Computed values

CaYAgGe [C2/m, #12], (1 0 0) facet, 5.5 Å thick film | DFT-PBE | density of states within about 0.2 eV of the Fermi energy: 0.639 states/eV per atom
MoAg [P21/m, #11], (0 1 0) facet, 12.3 Å thick film | r²SCAN+SOC | calculated bandgap energy: 0.00 eV
Sn3Si4Ge7 [R3m, #160] | GFN1-xTB (tight binding) | C44: 24.58 GPa | Poisson's ratio (Voigt–Reuss–Hill average): 0.314 | Vickers hardness predicted by an empirical model: 4.310 GPa
BiSbTe3 [R3m, #160] | PBE+D3(BJ) | V/N: 32.5 Å³/atom
YLu3Ni4Sb4 [P-43m, #215] | DFT (r2SCAN) | ρ_calc: 9.076 g/cm³ | mean nearest-neighbour distance: 2.699 Å | lattice parameter a: 6.252 Å | average distance between Lu and its 4 nearest neighbours: 2.699 Å | average distance between Y and its 4 nearest neighbours: 2.731 Å
YFe2Si2 [I4/mmm, #139] | DFT-PBE (remark: doubtful) | density of states within about 0.4 eV of the Fermi energy: 0.832 states/eV per atom
Cu3TeS3Cl [R3m], Se substituting for Cl, under +0.8% of biaxial strain in the (0001) plane, 1 in 4 | SevenNet-l3i5 (machine-learned potential) | substitution energy E_sub: 1.03 eV
gallium germanium telluride (GaGeTe), neutral Ge antisite on the Te site in a sheet, supercell of 24 atoms | RPBE (remark: doubtful) | valence band maximum below the vacuum level: 4.77 eV